First-principles data

Calculations on As1 La2 Mo2 O12 Tl1 [C2/c] with r2SCAN yield a density of 5.92 g/cm³, an energy above competing phases of 31 meV/atom and a cohesive energy of 5.70 eV/atom.
Calculations on Ge1 Li1 Pd1 [P63/mmc] with r2SCAN yield a calculated band gap of 0.00 eV.
Calculations on YIn11N12 [Cm] with r²SCAN+rVV10 yield a bulk modulus of 141 GPa.
Calculations on As2 Ba1 Mg6 Si2 [R-3m] (temperature: 300) with r2SCAN yield a lattice thermal conductivity in its best direction at 300 K by the Boltzmann equation in r2SCAN of 5.47 W/(m K), a mean lattice thermal conductivity with one isotope of each element at 300 K by the Boltzmann equation in r2SCAN of 4.78 W/(m K), a share of the heat-carrying phonons' scattering that is by four-phonon collisions at 300 K by the Boltzmann equation in r2SCAN of 6.6 %, a free path beyond which half of the heat is carried at 300 K by the Boltzmann equation in r2SCAN of 21.8 nm, a lattice thermal conductivity along a at 300 K by the Boltzmann equation in r2SCAN of 5.47 W/(m K) and a lattice thermal conductivity along b at 300 K by the Boltzmann equation in r2SCAN of 5.47 W/(m K).
With G0W0 with the Bethe-Salpeter equation (from r²SCAN), we obtain for O4 Sb1 Y1 [C2/c] an energy of the lowest direct exciton by G0W0 and the Bethe-Salpeter equation of 4.43 eV and a calculated binding energy of the exciton that the optical gap counts of 0.37 eV.
Calculations on Ag1 Ga1 Mg2 S4 [I-42m] with HSE06 yield a calculated band gap of 3.27 eV.
With r2SCAN, we obtain for an Ag1 Au1 Be1 Si1 Te4(100) slab [I-4] a surface energy of 0.44 J/m².
Calculations on CuAgSi [P63/mmc] with r2SCAN yield a volume of 14.7 Å³ per atom.
With r²SCAN+U, we obtain for Ni1 O3 Pd1 [P21/c] a volume of 9.9 Å³ per atom.
With r2SCAN, we obtain for the (01-12) surface of ferroelectric LiTaO3 [R3c] a surface energy of 1.07 J/m².
Calculations on alpha-TiNBr [Pmmn] (carriers: electrons) with a thermal average over PBEsol's bands (fitted to HSE06's) yield an electrons' conductivity mass on HSE06's bands of 0.508 mₑ.
Calculations on Sb1 Se1 [Cmce] (element: Sb) with r2SCAN yield a mean screening shift of Sb 3d5/2 of 0.41 eV.